Simulation summary

With HSE06, we obtain for Pt_Si + H near the Si4O5N2/Si(001) interface (3.4 Å into the Si from interface 1) (remark: one site in one model; not checked against measurements) a binding energy relative to an isolated H atom with the Fermi level at the Si conduction band minimum (positive = bound) of 2.53 eV. Calculations on P on Si's site with added H near the interface of HfO2/SiO2 on Si0.75Ge0.25(001) strained to Si (3.1 Å into the Si0.75Ge0.25 from interface 1, the upper (001) face of Si0.75Ge0.25 against SiO2) with HISS (remark: one site in one model; the passivant doesn't stay bonded at the defect; its depth differs with its charge; not checked against measurements) yield an Eb vs. free H atom (EF = Ev + Eg/2 in Si0.75Ge0.25, > 0 if bound) of 1.54 eV and a hydrogen binding energy referenced to the isolated atom in the n-type limit (Fermi energy at the CBM of Si0.75Ge0.25, positive if favorable) of 2.12 eV. With HSE06, we obtain for B_Si + H near the HfO2/Si(001) interface (0.0 Å into the amorphous HfO2 from interface 1, the upper (001) face of Si against HfO2) (remark: one site in one model; the passivant doesn't stay bonded at the defect; not checked against measurements) an energy released on binding a free H atom, with the defect in charge state 0 both before and after of 3.11 eV, an energy released on binding a free H atom, with the defect in charge state -1 both before and after of 1.32 eV and a binding energy relative to an isolated H atom with the Fermi level at the Si conduction band minimum (positive = bound) of 2.39 eV. Calculations on F on N's site with added H near the interface of Al2O3 on GaN(0001) (0.4 Å into the GaN from interface 1, the Ga face, (0001), of GaN against Al2O3) with HSE06 (remark: one site in one model; includes a wider rearrangement of the stack; not checked against measurements) yield an energy released on binding a free H atom, with the defect in charge state 0 both before and after of 1.17 eV, an energy released on binding a free H atom, with the defect in charge state -1 both before and after of 2.30 eV and a hydrogen binding energy referenced to the isolated atom in the n-type limit (Fermi energy at the CBM of GaN, positive if favorable) of 1.81 eV.